- cation-codoped polar orthorhombic HfO2 containing Si (3.12% of cation sites) and Ce (3.12% of cation sites), stress-free, one quasi-random Hf30SiCeO64 cell, uniform polarization reversal with oxygen crossing the cation planes, through Pbcm: r2SCAN+rVV10 (remark: this method missed its lab check; real films switch at far lower fields) theoretical intrinsic coercivity from the steepest slope of the polarization-reversal path, forward 18.2 MV/cm, ideal coercive field from the steepest point of the switching energy profile, backward 19.0 MV/cm
- monoclinic hafnia (P21/c, No. 14), pair made of a scandium atom occupying a hafnium lattice site and a scandium atom occupying a hafnium lattice site, in its lowest form at each charge: DD-r2SCAN (remark: the pair may not be bound; its two charges lie on unlike sites or axes; not checked against measurements) (0/-2) level relative to the valence band maximum 1.61 eV, rate of change with pressure of ET − EV for the (0/-2) level 9 meV/GPa, pressure coefficient of EC − ε(0/-2) -1 meV/GPa
- monoclinic (P21/c) ZrO2 with La on 3.12% of the cation sites, Sc on 3.12% of the cation sites and compensating vacancies on 1.56% of the O sites, stress-free, one quasi-random Zr30LaScO63 cell: r2SCAN+rVV10 La effective coordination number 5.8, mean bond length around La 2.364 angstrom, Zr effective coordination number 6.6, mean bond length around Zr 2.139 angstrom, Sc effective coordination number 6.6, mean bond length around Sc 2.160 angstrom
- bare Rh(111), C atom (in a molecule with no bond to the surface; bonded to 3 H and C; one of 4 alike) of intact adsorbed SiH3(NiPr2), coverage 1.01 per nm²: r2SCAN+rVV10 (remark: at best metastable, as a reacted form is lower) shortest C–H bond length 1.09 angstrom, distance from C to its farthest bonded H neighbor 1.10 angstrom, C–C bond length 1.52 angstrom, Δz above the uppermost heavy atom of the adsorbate-free surface 3.3 angstrom
- reaction 3 MoO2Br2(g) + 8 HCOOH(g) → Mo(s) + 2 MoOBr3(g) + 8 CO2(g) + 4 H2(g) + 4 H2O(g): ωB97M(2) with measured sublimation enthalpies (remark: the same calculation in ωB97M-V missed its lab check) ΔHr at 298 K -1.35 eV
- nickel (Fm-3m, No. 225), free-standing 1.2 nm thick (111) film, 6 atomic layers: DFT-PBEsol (remark: not checked against measurements) energy per atom relative to the bulk crystal at 0 K 0.248 eV/atom, excess energy per unit nominal surface area at 0 K 2.30 J/m2
- amorphous oxide of In and Ga in the atomic ratio 1:2, O atom (neighbours Ga at 1.80 Å (which has 5 O), Ga at 1.89 Å (6 O), In at 2.14 Å (6 O)), defect-free, quenched sample 2, 1 eV broadening, energy scale calibrated to ZnO's measured peak: r2SCAN with half a core hole (remark: not checked against measurements; a learned potential made the glass) O K-edge σ_abs at peak 1 of 2 1.04 Mb, cross section at the 2nd of 2 maxima in the O K-edge NEXAFS 0.90 Mb
- amorphous SiO2 with 4.1 OH per nm², band of the O-H stretch of weakly hydrogen-bonded OH bonded to Hf and Si (one mode per cell) at the reacting site after the step (O)2HfCl2* + H2O → (O)2HfCl(OH)* + HCl (earlier: HfCl4 binds at O-H and loses Cl as HCl, then the grafted group loses Cl as HCl to another O-H), 1.5 nm² cell: HSE06-D3(BJ) (remark: one small patch, and a learned potential made the glass; the product may have lower forms) average bond length for the stretching mode 0.967 angstrom
- a-InGaZnO (In:Ga:Zn = 1:1:2), O atom (bonded to 2 In and 2 Zn; 3.44 Å from the defect) at an O vacancy (charge +2; the missing O was bonded to 2 In and 1 Ga; nearest metals In at 2.3 Å, In at 2.3 Å, Ga at 3.2 Å, Ga at 3.3 Å and Ga at 3.3 Å): DFT-r2SCAN (remark: such values missed their lab check; a learned potential made the glass; includes a lasting rearrangement of the glass) ¹⁷O quadrupole coupling C_Q (eQV_zz/h) -2.38 MHz, EFG tensor asymmetry 0.32
- bare C54-TiSi2(001), N atom (bonded to 2 C and Sn; one of 2 alike) of intact adsorbed Sn(NMe2)4, coverage 0.64 per nm²: r2SCAN ΔSCF on r2SCAN+rVV10 geometries (remark: not checked against measurements; the thin slab distorts; the surface is metastable, as it has a lower form; partly dissociated, with a bond stretched by over 18%; at best metastable, as a reacted form is lower) vacuum-referenced N 1s binding-energy shift (using the adsorbate-free surface work function) relative to N bonded to 2 C and Sn in gaseous Sn(NMe2)4 -1.80 eV, ΔEB(N 1s), initial-state part (vs. N bound to 2 C and Sn in gas-phase Sn(NMe2)4, adsorbate-free surface WF added) -0.02 eV, final-state (screening) part of the N 1s shift (relative to N bonded to 2 C and Sn in gaseous Sn(NMe2)4, after adding the adsorbate-free surface's work function) -1.78 eV
- C-type yttria, cobalt interstitial defect: DFT-HSE06 nearest-neighbor Co-O distance (charge state +4) 1.93 angstrom, nearest-neighbor Co-O distance (charge state +3) 1.99 angstrom, nearest-neighbor Co-O distance (charge state +2) 1.93 angstrom, nearest-neighbor Co-O distance (charge state +1) 2.24 angstrom, nearest-neighbor Co-O distance (charge state 0) 1.81 angstrom, nearest-neighbor Co-O distance (charge state -1) 1.84 angstrom
- Al(iPr-amd)Cl adsorbed on Al/Cu-terminated η2-CuAl(001) (axes b < c < a), iPr-amd: N,N'-diisopropylacetamidinate: rev-vdW-DF2 (remark: this method missed its lab check) formation energy relative to Al(s), CH4(g), NH3(g), HCl(g) and H2(g) 2.60 eV
- reaction Nb(CH3)3Cl2* → Nb(CH3)3Cl* + Cl* on Si-terminated NbSi2(10-12) precovered with 6.5 CH3 per nm², 1.53 nm² cell: r2SCAN+rVV10//rev-vdW-DF2 (remark: the same calculation in rev-vdW-DF2 missed its lab check on clean surfaces' barriers; the barrier may be far too high, as the path may not begin at the reactant's lowest pose; the surface itself rearranges; the layer rearranges into a higher form than its reference, and a lower one may exist; may include a further rebuilding of the surface; no saddle was found on the path) energy of the highest point on the proposed path relative to the gas-phase reactant 1.35 eV
- (-111) surface of β-ZrF4, reaction Zr* + 4 F* + 3 SiH4(g) → Zr vacancy + ZrH3F(g) + 3 SiH3F(g) at a top Zr atom (originally bonded to 6 F), 1.80 nm² cell: HSE06-D3(BJ)//r2SCAN+rVV10 (remark: r2SCAN+rVV10 missed its lab check on which materials etch) energy change of the overall reaction per etched atom 5.97 eV
- hydrogen interstitial (H_i) in a-In-Sn-Zn-O with In:Sn:Zn = 4:1:1, mean over 5 sites with 2 In + 1 Zn around the hydroxyl's O, Fermi level at the conduction band minimum, against ½H2: DFT-HSE06 (remark: a learned potential made the glass; not checked against measurements) ΔEf (charge +1) -1.17 eV
- pristine β-Ga2O3(010), surface Ga atom (bonded to 3 O, and to O of the adsorbate; 0.1 Å below the adsorbate-free surface's top heavy atom) beside intact adsorbed EtOH, coverage 0.73 per nm²: HSE06 ΔSCF on r2SCAN+rVV10 geometries (remark: its lab check passed, but had no case like this; the surface is metastable, as it has a lower form; its calibration, in a metal, may not carry over) Ga 2p3/2 binding energy (referenced to the vacuum level of the adsorbate-free surface, calibrated to one measured line) 1123.04 eV
- homogeneous gas reaction in which W(CH3)F5 and Al(CH3)3 swap ligands to yield W(CH3)2F4 and Al(CH3)2F: ωB97M-V//ωB97X-D3(BJ) (ωB97X-V for some structures) Eckart tunneling coefficient of the highest-lying transition state at 100 °C 1, Eckart tunneling coefficient of the highest-lying transition state at 200 °C 1, Eckart tunneling coefficient of the highest-lying transition state at 300 °C 1, Eckart tunneling coefficient of the highest-lying transition state at 400 °C 1
- SrTiO3 in non-crystalline form, reaction Ti-O + HCl → Ti-Cl + H-O of one molecule with one Ti-O bond, at one 1.8 Å bond picked as typical, with the attacked Ti bonded to 4 O, and the leaving O to 1 Ti and 3 Sr at angles of 109°, 114° and 124° to the bond: rev-vdW-DF2 on r2SCAN+rVV10 geometries (remark: the same calculation in r2SCAN+rVV10 missed its lab check on reaction energies; a learned potential made the glass; other bonds change too; the search is unsure in glasses with a metal; the molecule falls apart with no barrier; the attacked bond doesn't fully break; includes a lasting rearrangement of the glass) reaction energy relative to the gas-phase molecule and the pristine glass (negative = exothermic) 0.47 eV
- CuAu-type InGaAs2, tantalum atom occupying a gallium lattice site, In and Ga in alternate (001) planes (the real alloy is mostly random), charge +2, atom: As with 1 Ta at 2.47 Å, 1 Ga at 2.56 Å and 2 In at 2.70 Å, 2.5 Å from the defect: DFT-r2SCAN ground-state Bader charge of As -0.84 e, change in As Bader charge relative to the perfect crystal -0.15 e
- reaction of SiH3-SiH3 with H2O in water breaking the Si-Si bond (Si cluster model), 6 further explicit waters, in pure water, associative path: PBE0-D3(BJ)/SMD//B3LYP-D4 (remark: this method missed its lab check) Gibbs energy change ΔG for forming the prereaction complex from the separated reactants at 25 °C 23.0 kJ mol⁻¹, relative Gibbs free energy of TS1 (Si-O bond forming and 2 H transfers, 25 °C, separated reactants set to zero) 100.2 kJ mol⁻¹, G(first intermediate, adduct) − G(separated reactants) at 25 °C 95.4 kJ mol⁻¹, ΔG(separated reactants → TS2) for Si–Si bond cleavage at 25 °C 115.3 kJ mol⁻¹, ΔG of the second intermediate vs. separated reactants (bond broken, new group bound to the center, 25 °C) 97.2 kJ mol⁻¹, Gibbs energy ΔG of transition state 3 (hydrogen transfer step) with respect to infinitely separated reactants at 25 °C 94.9 kJ mol⁻¹
- one N atom on free-standing graphene with a divacancy whose 4 rim atoms each carry one H, where it lands: r2SCAN+rVV10 (remark: an electronic state is unsure) highest harmonic normal-mode frequency of the guest with all host atoms fixed 826 1/cm, wavenumber of the guest's 2nd highest vibration in the harmonic approximation (sheet immobilised) 707 1/cm, 3rd highest guest harmonic frequency in the rigid-membrane approximation 372 1/cm
- Ni(CH2CHCH2)2* → Ni(CH2CHCH2)* + CH2CHCH2* on Ni-terminated δ-Ni2Si(100) (b < a < c): RPBE//rev-vdW-DF2 (remark: this method puts whole depositions too far uphill) reaction energy for separately adsorbed reactants and products -0.48 eV
- gaseous Ni(OH)(hfac), name: (hexafluoroacetylacetonato)(hydroxo)nickel: ωB97M-V//ωB97X-D3(BJ) (remark: not checked against measurements; a ground state's spin is unsure; spin-contaminated) adiabatic ionisation energy 9.72 eV
- dissociation of adsorbed SiHCl3 into adsorbed SiHCl2 and adsorbed Cl on the Si-terminated (111) surface of CoSi2 precovered with 3.4 ethylcyclopentadienyl (EtCp) per nm², 1.49 nm² cell: harmonic transition-state theory on RPBE//rev-vdW-DF2 (remark: the layer has a lower arrangement that the search missed; the barrier may be too high, as the path starts above the reactants' lowest state; the barrier may be too low, as DFT didn't follow the whole path; the reactant is unbound in this method, so this means little) log10 of the forward rate coefficient in s⁻¹ at 200 °C -7.0, log10 of the forward rate coefficient in s⁻¹ at 300 °C -3.5, log10 of the forward rate coefficient in s⁻¹ at 400 °C -1.1